CdInAlO4 in Imma by r2SCAN+D3(BJ)-ATM -> volume 12.0 Å³ per atom
PbSiGe6 in I-4 by SevenNet-l3i5 (machine-learned potential) -> volume 25.2 Å³ per atom
GaAl2N2P in P3m1 by SevenNet-l3i5 (machine-learned potential) -> volume 13.6 Å³ per atom
ScAlN2 in R-3m, at 2.5 GPa by GGA-PBEsol -> min. optical phonon freq. at Γ (imag. as negative) 223.1 1/cm, directionally averaged lattice thermal conductivity κ_L at 300 K 30.60 W/m-K, lattice thermal conductivity κ_⊥ (normal to c) at 300 K 30.78 W/m-K, κ_L along the c axis at 300 K 30.25 W/m-K, lattice thermal conductivity (κ_xx + κ_yy + κ_zz)/3 at 300 K with one isotope per element 30.61 W/m-K
Mg3Zn2Se5 in C2/m by r²SCAN -> average distance from the Se site to its 6 nearest neighbors 2.707 Å
Co2Ge2Si in P-3m1 by HISS (remark: without LO-TO splitting) -> highest-frequency Γ mode without LO–TO splitting 328 1/cm
HfSn2S3Se3 in P3m1 by TM -> calculated E_g 0.74 eV
NbCu in P2/m by SCAN+rVV10 -> electronic density of states near the Fermi level (within about 0.2 eV) 0.825 states/eV per atom
La2B3C in Imm2 by RPA@r2SCAN -> E_form -0.18 eV/atom
ZrPt4Sn in F-43m by HSE -> B_0 211 GPa
NbIr5Al4 in P4/mmm by GGA-PBEsol -> ρ(300 K) 4.9 μΩ-cm
K2Pd3Se4 in Fmmm by GGA-PBEsol -> min. optical phonon freq. at Γ (imag. as negative) 68.36 1/cm
Li4HfS4 in I-42m by GGA-PBEsol -> average electron effective mass 0.69 m₀
cubic zinc telluride, +2.25% shear strain between [001] and [110] by r²SCAN -> strain-induced change in total energy 1.518 meV atom⁻¹, shear stress τ 0.757 GPa
Cs3RbCa4As2Sb2 in I4mm by r2SCAN+SOC -> volume 39.8 Å³ per atom
BaPtZnGa2 in I-4m2 by GGA-PBEsol -> electronic density of states near the Fermi level (within about 0.2 eV) 0.625 states/eV per atom, directionally averaged bare plasma frequency 4.605 eV, unscreened plasma energy in the basal plane 4.771 eV, Drude plasma energy ħω_p along the c axis 4.254 eV, direction-averaged ρλ 15.37 10⁻¹⁶ Ω m², basal-plane resistivity scaling figure of merit (ρ_0λ) 13.34 10⁻¹⁶ Ω m²
CdHgZn3Te5 in R3m by TPSSh -> calculated E_g^dir 1.095 eV
PtAl3 in Pm-3m by r²SCAN -> ρ_calc 7.732 g/cm³, mean NN distance 2.757 Å, lattice parameter along the a axis 3.899 Å, average distance from the Al site to its 12 nearest neighbors 2.757 Å
Mg2Hg2SSe3 in P3m1 by HSE -> E_form -0.86 eV/atom
PdCu2Ag in P4/mmm by GGA-PBEsol (remark: without LO-TO splitting) -> highest-frequency Γ mode without LO–TO splitting 229 1/cm
L12 Pt3Ni in Pm-3m, +4.5% shear strain between [110] and [001] by r²SCAN -> min. optical phonon freq. at Γ (imag. as negative) 107.2 1/cm
D022 VPd3 in I4/mmm, -1% biaxial strain in the (001) plane by GGA-PBEsol -> min. optical phonon freq. at Γ (imag. as negative) 152.8 1/cm
HfNiCu in I4mm by GGA-PBEsol (remark: without LO-TO splitting) -> highest-frequency Γ mode without LO–TO splitting 218 1/cm
ZrCu2Ge in Fm-3m by WC -> electronic density of states near the Fermi level (within about 0.2 eV) 0.384 states/eV per atom, average v_F 5.353 10⁵ m/s